First-principles data

When strontium iodide (space group Pnma) is calculated with r2SCAN+rVV10, the single-axis rms displacement u_rms (Sr, 298 K) is 0.141 angstrom and the single-axis rms displacement u_rms (I, 298 K) is 0.143 angstrom.
We ran r2SCAN+U on MgMnSnO4 (space group Imma) and found that its single-axis rms displacement u_rms (Mg, 298 K) is 0.075 angstrom, its single-axis rms displacement u_rms (Mn, 298 K) is 0.080 angstrom, its single-axis rms displacement u_rms (Sn, 298 K) is 0.061 angstrom and its single-axis rms displacement u_rms (O, 298 K) is 0.075 angstrom.
When Sr7Sn(BO3)6 (space group R-3) is calculated with r2SCAN, the single-axis rms displacement u_rms (Sr, 298 K) is 0.094 angstrom, the single-axis rms displacement u_rms (Sn, 298 K) is 0.067 angstrom, the single-axis rms displacement u_rms (B, 298 K) is 0.083 angstrom and the single-axis rms displacement u_rms (O, 298 K) is 0.102 angstrom.
When SrLaCoO4 (space group I4mm) is calculated with r2SCAN+U, the single-axis rms displacement u_rms (Sr, 298 K) is 0.069 angstrom, the single-axis rms displacement u_rms (La, 298 K) is 0.063 angstrom, the single-axis rms displacement u_rms (Co, 298 K) is 0.052 angstrom and the single-axis rms displacement u_rms (O, 298 K) is 0.080 angstrom.
We ran r2SCAN+rVV10 on TlTeF5 (space group Pnma) and found that its single-axis rms displacement u_rms (Tl, 298 K) is 0.162 angstrom, its single-axis rms displacement u_rms (Te, 298 K) is 0.140 angstrom and its single-axis rms displacement u_rms (F, 298 K) is 0.188 angstrom.
When Ba4AgCuO6 (space group Cmcm) is calculated with r2SCAN, the single-axis rms displacement u_rms (Ag, 298 K) is 0.088 angstrom, the single-axis rms displacement u_rms (Ba, 298 K) is 0.087 angstrom, the single-axis rms displacement u_rms (Cu, 298 K) is 0.076 angstrom and the single-axis rms displacement u_rms (O, 298 K) is 0.100 angstrom.
When rubidium hexabromotitanate(IV) (space group Fm-3m) is calculated with r2SCAN+rVV10, the single-axis rms displacement u_rms (Rb, 298 K) is 0.186 angstrom, the single-axis rms displacement u_rms (Ti, 298 K) is 0.142 angstrom and the single-axis rms displacement u_rms (Br, 298 K) is 0.170 angstrom.
When ordered CaTe0.8S0.2 (space group Immm) is calculated with r2SCAN+rVV10, the single-axis rms displacement u_rms (Ca, 298 K) is 0.114 angstrom, the single-axis rms displacement u_rms (Te, 298 K) is 0.096 angstrom and the single-axis rms displacement u_rms (S, 298 K) is 0.108 angstrom.
When ditungsten carbide (space group Pbcn) is calculated with r2SCAN, the single-axis rms displacement u_rms (W, 298 K) is 0.052 angstrom and the single-axis rms displacement u_rms (C, 298 K) is 0.059 angstrom.
We ran r2SCAN on BaIn2 (space group Imma) and found that its single-axis rms displacement u_rms (Ba, 298 K) is 0.116 angstrom and its single-axis rms displacement u_rms (In, 298 K) is 0.110 angstrom.
When aluminum thiophosphate (space group P-42c) is calculated with r2SCAN+rVV10, the single-axis rms displacement u_rms (Al, 298 K) is 0.140 angstrom, the single-axis rms displacement u_rms (P, 298 K) is 0.123 angstrom and the single-axis rms displacement u_rms (S, 298 K) is 0.148 angstrom.
When Cu2GaAlS4 (space group I-4) is calculated with r2SCAN, the single-axis rms displacement u_rms (Cu, 298 K) is 0.118 angstrom, the single-axis rms displacement u_rms (Ga, 298 K) is 0.089 angstrom, the single-axis rms displacement u_rms (Al, 298 K) is 0.088 angstrom and the single-axis rms displacement u_rms (S, 298 K) is 0.087 angstrom.
When Y4MgV3O12 (space group P-1) is calculated with r2SCAN+U, the single-axis rms displacement u_rms (Y, 298 K) is 0.068 angstrom, the single-axis rms displacement u_rms (Mg, 298 K) is 0.067 angstrom, the single-axis rms displacement u_rms (V, 298 K) is 0.057 angstrom and the single-axis rms displacement u_rms (O, 298 K) is 0.074 angstrom.
We ran r2SCAN+rVV10 on Ba4As2S (space group I-42d) and found that its single-axis rms displacement u_rms (Ba, 298 K) is 0.115 angstrom, its single-axis rms displacement u_rms (As, 298 K) is 0.109 angstrom and its single-axis rms displacement u_rms (S, 298 K) is 0.127 angstrom.
We ran r2SCAN on VRh (space group Cmmm) and found that its single-axis rms displacement u_rms (V, 298 K) is 0.068 angstrom and its single-axis rms displacement u_rms (Rh, 298 K) is 0.061 angstrom.
When Y4RuCd (space group F-43m) is calculated with r2SCAN, the single-axis rms displacement u_rms (Y, 298 K) is 0.108 angstrom, the single-axis rms displacement u_rms (Ru, 298 K) is 0.125 angstrom and the single-axis rms displacement u_rms (Cd, 298 K) is 0.110 angstrom.